DFT results

Compound & System & Functional & Remark & Infrared intensity (per cell, field normal to the surface) [km/mol] \\
\hline
(101) surface of α-cristobalite SiO2 with 4.9 Q³ silanols/nm² & band of the bend of OH bonded to Si (mixed with the Si-O stretch of OH bonded to Si; motion of the slab's own bonds; the lower in wavenumber of 2 such; one mode per cell) at the reacting site after the step O-Ru(C5H5)* + H2O → O-Ru(OH)* + CpH (earlier: RuCp2 binds at O-H and loses Cp as CpH), 1.6 nm² cell & rev-vdW-DF2 & not checked against measurements; the product may have lower forms & 66 \\